Calculated properties

| Formula | Case | Functional | CQ(¹⁴N) [MHz] | Voronoi atomic spin population ρ [electrons] |
|---|---|---|---|---|
| beta-trisilicon tetranitride | N_Si, charge 0, spin 1/2, about C1 symmetry, nucleus: N with 1 N at 1.41 Å and 2 Si at 1.79 to 1.82 Å, 1.41 Å from the atom with the most spin | r²SCAN on HSE06 geometries | 5.65 | 0.134 |